Computed values

We ran DFT-LDA on B2NP [P-4m2] and found that its mh* (harmonic average over directions) is 0.257 m_e. We ran DFT (PBEsol) on Zn2GaAl [C2/m] (at 16 GPa) and found that its density of states within about 0.2 eV of the Fermi energy is 0.275 states/eV per atom and its ⟨vF⟩ is 13.90 10⁵ m/s. We ran optB88-vdW on Au2BiCs4P [Amm2] and found that its mh* (harmonic average over directions) is 1.083 m_e. We ran r²SCAN+D4 on orthorhombic Ba2In2O5 (+1.2% [100] uniaxial strain) and found that its mean high-frequency relative permittivity is 4.165 and its orientationally averaged refractive index in the long-wavelength limit is 2.041. When Cd4O3S [I-42m] (12 GPa) is calculated with BEEF-vdW (remark: doubtful: the gap is so narrow that the bands may be crossed or inverted), the calculated band gap is 0.11 eV. When AsBeCaH [P3m1] is calculated with DFT (PBEsol), the mh* (harmonic average over directions) is 0.374 m_e, the Hill shear modulus is 55.85 GPa, the Hill-averaged Young's modulus is 131.6 GPa, the C11 is 173.9 GPa and the C12 is 40.69 GPa. When CsCl2 [I4/mmm] (-1% uniaxial strain along [100]) is calculated with MACE-MPA-0 (machine-learned potential), the volume is 42.5 Å³ per atom. When Mg2V2O7 [C2/m] is calculated with G0W0+BSE, the RI at 589 nm (incl. excitons) is 2.145. When At3KNa2 [P-3m1] is calculated with DFT-LDA, the volume is 36.9 Å³ per atom. When Nb3TiC4 [Cmmm] is calculated with hybrid DFT (HSE06), the calculated band gap is 0.00 eV. When BiMg4N6Nb [Cm] is calculated with DFT (r2SCAN), the lowest Γ-point phonon frequency excluding acoustic modes (imaginary reported as negative) is 126.6 1/cm and the mean high-frequency relative permittivity is 5.713. We ran PBEsol+D3(BJ) on ordered ZnS0.25Se0.5Te0.25 [R3m] and found that its calculated minimum direct band gap is 0.470 eV. We ran r²SCAN+D3(BJ) on HfZrSnS6 [R3] (at 1 GPa) and found that its volume is 22.2 Å³ per atom. When Al3NbTi2 [Cmmm] is calculated with PET-MAD-S 1.6 (machine-learned potential), the bulk modulus B is 119 GPa. When Hg3SSeTe [Cc] is calculated with optB86b-vdW (remark: doubtful: it includes the strain energy of another functional's geometry), the formation energy is -0.12 eV/atom. When Ag4F3H [Pm-3m] is calculated with DFT (PBEsol), the mh* (harmonic average over directions) is 0.474 m_e, the C11 is 110.4 GPa, the C12 is 64.60 GPa and the C44 is -4.41 GPa.